Y₂Te₃ (space group No. 2)
functional: r2SCAN+rVV10
average QTAIM atomic volume of Y: 16.3 Å^3
average QTAIM atomic volume of Te: 47.3 Å^3